DFT results

compound	symmetry	case	functional	remark	result
NaPbB5O9	P2_1/c	antisite Pb on the Na sublattice	r²SCAN with HSE06 band edges	further charges may be stable	no. of unpaired e⁻ (charge +1) 0.00; no. of unpaired e⁻ (charge 0) 1; no. of unpaired e⁻ (charge -1) 0.00
Si2ON2	Cmc21	C on O's site	r²SCAN with HSE06 band edges	-	no. of unpaired e⁻ (charge +2) 0.00; no. of unpaired e⁻ (charge +1) 1; no. of unpaired e⁻ (charge 0) 2; no. of unpaired e⁻ (charge -1) 1; no. of unpaired e⁻ (charge -2) 0.00